DFT results

At the DFT (r2SCAN) level, ZnZrTa2O8 (P2) shows a binding energy of a hydrogen-like donor of 53.58 meV, an orbital radius of a hydrogen-like donor of 4.9 Å and a static permittivity that screens a point charge of 27.0.
According to DFT (r2SCAN), rhombohedral PbGeB₂O₆ (R3̄) has a binding energy of a hydrogen-like donor of 55.35 meV, an orbital radius of a hydrogen-like donor of 8.6 Å and a static permittivity that screens a point charge of 15.6.
According to DFT (r2SCAN), Ca2Cd2ZnO5 (R-3m) has a binding energy of a hydrogen-like donor of 13.13 meV, an orbital radius of a hydrogen-like donor of 26.2 Å and a static permittivity that screens a point charge of 20.9.
At the DFT (r2SCAN) level, Ga9Al7O24 (P1) shows a binding energy of a hydrogen-like donor of 31.97 meV, an orbital radius of a hydrogen-like donor of 16.4 Å and a static permittivity that screens a point charge of 13.6.